Within DFT (PBEsol), In-site Cd (site 4 of 5) in trigonal Ag₉In₅ in P3m1 (6.67% Cd substitution) is found to have a density of states within about 0.4 eV of the Fermi level of 0.322 states/eV per atom.
Pd-site Ca in L12 FePd₃ (1 of 24 replaced) was studied in HSE06 hybrid DFT, where its density of states within about 0.4 eV of the Fermi level equals 0.351 states/eV per atom, its spin polarisation near the Fermi level equals -25.51 % and its largest spin moment on one atom equals 3.865 μB.
Lu3Pd4 in R-3 was studied in r2SCAN meta-GGA, where its density of states within about 0.4 eV of the Fermi level equals 0.439 states/eV per atom.
Neutral antisite Ru on the Sc sublattice (site 1 of 2) in tetragonal ordered ScRu₂Ga₀.₅Al₀.₅ in P4/mmm (32-atom supercell) was studied in DFT (PBEsol), where its density of states within about 0.4 eV of the Fermi level equals 1.053 states/eV per atom.
monoclinic ordered Al₂In₀.₅Ga₀.₅NAs₂ in Cm was studied in r2SCAN meta-GGA, where its density of states within about 0.4 eV of the Fermi level equals 0.103 states/eV per atom.
Ba-site Ca in triclinic BaPd₂SnSb in P1̄ (1 of 6 replaced) was studied in HSE06 hybrid DFT, where its density of states within about 0.4 eV of the Fermi level equals 0.406 states/eV per atom.
N-site O (site 4 of 7) in rhombohedral HfZr₂Ti₄N₇ in R3m (14.3% O substitution) was studied in BEEF-vdW, where its density of states within about 0.4 eV of the Fermi level equals 0.435 states/eV per atom.
orthorhombic Si₃C₄ in Imm2 was studied in GFN1-xTB (tight binding), where its density of states within about 0.4 eV of the Fermi level equals 0.103 states/eV per atom.
Within optPBE-vdW, Ba2Ir3O9 in I23 is found to have a density of states within about 0.4 eV of the Fermi level of 0.555 states/eV per atom.
TiNb2Mo4Al in C2/m was studied in HSE06 hybrid DFT (remark: doubtful: the average over energy may be far from the value at the Fermi level itself, and can even change the other way), where its density of states within about 0.4 eV of the Fermi level equals 0.730 states/eV per atom.
Ge substituting for Si in Sc2AlSi2 in C2/m (1 in 12) was studied in DFT (PBEsol), where its density of states within about 0.4 eV of the Fermi level equals 0.479 states/eV per atom.
Within r2SCAN meta-GGA, Si substituting for C (site 3 of 3) in Zr8C4O in P-4m2 (1 in 8) is found to have a density of states within about 0.4 eV of the Fermi level of 0.505 states/eV per atom.
monoclinic ordered MgGeSe₁.₅Te₁.₅ in Cm was studied in r2SCAN+rVV10, where its density of states within about 0.4 eV of the Fermi level equals 0.137 states/eV per atom.
A neutral Sn vacancy (next to 2 S and 4 Se) in Sn4S3Se3Te2 in Pm (24-atom cell) was studied in DFT-LDA, where its density of states within about 0.4 eV of the Fermi level equals 0.256 states/eV per atom.
Within optB86b-vdW, rhombohedral Cr₃N₂ in R3̄c is found to have a density of states within about 0.4 eV of the Fermi level of 1.020 states/eV per atom.
Within r2SCAN+rVV10+SOC, tetragonal ordered Hf₀.₇₅Zr₀.₂₅C in P4/mmm is found to have a density of states within about 0.4 eV of the Fermi level of 0.125 states/eV per atom.